Ti6PdGaN2 [Fm-3m] | r2SCAN | N(EF) 0.77 per eV per atom
Zr5Ga2Bi [I4/mcm] | r2SCAN | N(EF) 0.91 per eV per atom
Ti4IrAl [C2/m] | r2SCAN | N(EF) 0.64 per eV per atom
LaIrCuGa5 [Imm2] | r2SCAN | N(EF) 0.34 per eV per atom